We ran PET-MAD-S 1.6 (machine-learned potential) on Li2InICl2 in I-42m and found that its lowest zone-center optical phonon frequency (negative if imaginary) is 16.58 cm⁻¹.
We ran MACE-MPA-0 (machine-learned potential) on InCu3Se2 in C2/m, monoclinic and found that its lowest zone-center optical phonon frequency (negative if imaginary) is 27.26 cm⁻¹.
We ran EAM (force field) on Fe3Pt2Pd3 in P-4m2, tetragonal and found that its lowest zone-center optical phonon frequency (negative if imaginary) is 89.92 cm⁻¹.
We ran PET-OMAD-S (machine-learned potential) on Pt4In3Tl in Fmmm, orthorhombic (remark: doubtful: it relaxed to a cell whose proportions differ from the given one's by over 8%) and found that its lowest zone-center optical phonon frequency (negative if imaginary) is 44.55 cm⁻¹.
When PSeCl in P21/m, monoclinic is calculated with vdW-DF2, the lowest zone-center optical phonon frequency (negative if imaginary) is -98.13 cm⁻¹, the energy at which optical absorption first reaches 10 per micrometre is 1.850 eV, the reflectance at 589 nm is 40.97 %, the refractive index at a wavelength of 589 nm is 4.321, the Im(ñ) at 589 nm is 0.983 and the refractive index at a wavelength of 193 nm is 0.765.
We ran PET-OMat-S (machine-learned potential) on AuCdGa2 in Cmcm and found that its lowest zone-center optical phonon frequency (negative if imaginary) is 33.20 cm⁻¹.
When Cu2CdSiTe4 in Aem2 is calculated with DFT-PBEsol, the lowest zone-center optical phonon frequency (negative if imaginary) is 31.59 cm⁻¹.
When Zr3CN2 in P63/mmc is calculated with PET-OMat-S (machine-learned potential), the lowest zone-center optical phonon frequency (negative if imaginary) is 73.55 cm⁻¹.
We ran DFT-PBEsol on KNa2AsO4 in I-42m, tetragonal and found that its lowest zone-center optical phonon frequency (negative if imaginary) is 108.8 cm⁻¹.
When RbLiCdSe2 in I-4m2, tetragonal is calculated with DFT-PBEsol, the lowest zone-center optical phonon frequency (negative if imaginary) is 53.08 cm⁻¹.
We ran DFT-r2SCAN on HfZrIr2Co2Pb2 in P-4m2 (remark: doubtful: it relaxed to a cell whose proportions differ from the given one's by over 8%) and found that its lowest zone-center optical phonon frequency (negative if imaginary) is 55.52 cm⁻¹.
We ran PET-MAD-S 1.6 (machine-learned potential) on Li2Pt2Ga in Immm, orthorhombic and found that its lowest zone-center optical phonon frequency (negative if imaginary) is 60.20 cm⁻¹.
We ran SevenNet-l3i5 (machine-learned potential) on Au3Ag4 in Immm, orthorhombic and found that its lowest zone-center optical phonon frequency (negative if imaginary) is 31.21 cm⁻¹.
We ran PET-MAD-S 1.6 (machine-learned potential) on K2Au2TiTe4 in C222 and found that its lowest zone-center optical phonon frequency (negative if imaginary) is 10.46 cm⁻¹.
When InGa3As3Sb in P3m1 is calculated with SOGGA, the lowest zone-center optical phonon frequency (negative if imaginary) is 34.22 cm⁻¹.
When SnGe14Si in R3m is calculated with PET-MAD-S 1.6 (machine-learned potential), the lowest zone-center optical phonon frequency (negative if imaginary) is 28.33 cm⁻¹.
We ran DFT (LDA) on C8H9N3O2Se2 in P-1, triclinic and found that its lowest zone-center optical phonon frequency (negative if imaginary) is 33.40 cm⁻¹.
When K5CuP2 in R-3m is calculated with DFT-PBEsol, the lowest zone-center optical phonon frequency (negative if imaginary) is 55.26 cm⁻¹.
We ran PET-MAD-S 1.6 (machine-learned potential) on CaSn2 in R-3m, rhombohedral and found that its lowest zone-center optical phonon frequency (negative if imaginary) is 129.3 cm⁻¹.
We ran PET-OMat-S (machine-learned potential) on Pd7PbAs2 in I4/mmm, tetragonal and found that its lowest zone-center optical phonon frequency (negative if imaginary) is 56.32 cm⁻¹.
We ran DFT-PBEsol on rubidium perrhenate in I41/a, tetragonal (+3% biaxial strain in the (100) plane, other dimensions held) and found that its lowest zone-center optical phonon frequency (negative if imaginary) is 37.59 cm⁻¹, its average electronic part of the relative permittivity is 2.557 and its mean long-wavelength refractive index is 1.599.
When AgMnTiSe4 in Imma is calculated with MACE-MPA-0 (machine-learned potential), the lowest zone-center optical phonon frequency (negative if imaginary) is 34.79 cm⁻¹.
When Mn6WFe in Amm2, orthorhombic is calculated with PET-OMat-S (machine-learned potential), the lowest zone-center optical phonon frequency (negative if imaginary) is 97.65 cm⁻¹.
We ran DFT-PBEsol on Pb2MgSi2O7 in P-421m, tetragonal and found that its lowest zone-center optical phonon frequency (negative if imaginary) is 35.96 cm⁻¹, its average electronic part of the relative permittivity is 3.869, its mean long-wavelength refractive index is 1.967 and its birefringence (ne − no) is 0.051.